Q: What does r²SCAN give for a (010)-oriented film of Zr3Fe2Si4 (with a thickness of about 8 Å, orientation given in the ordered crystal's own axes)?
A: The near-Fermi-level density of states (DOS, window half-width ≈ 0.2 eV) is 0.497 states/eV per atom, the spin polarisation of the electronic states near the Fermi level is -8.62 % and the maximum site-projected spin moment is 2.650 μB.